First-principles data

At the HSE06 on r2SCAN geometries level, a Zn atom (bonded to 4 O at 1.95 to 1.98 Å) in amorphous In-Zn oxide (In:Zn = 1:3) (defect-free, quenched sample 5) (remark: such values missed their lab check; a learned potential made the glass) shows a ⁶⁷Zn quadrupole coupling constant (C_Q) of -11.0 MHz.

At the r²SCAN level, a Zn atom (bonded to 4 O; 3.75 Å from the defect) at an O vacancy (charge 0; the missing O was bonded to 2 Ga and 2 Zn; nearest metals Ga at 1.5 Å, Zn at 1.6 Å, Zn at 2.3 Å, Ga at 2.7 Å and Ga at 3.5 Å) in amorphous In-Ga-Zn oxide (In:Ga:Zn = 1:3:6) (remark: such values missed their lab check; a learned potential made the glass; the sign means little, as η is near 1) shows a ⁶⁷Zn quadrupole coupling constant (C_Q) of 20.3 MHz and an EFG asymmetry parameter η of 0.94.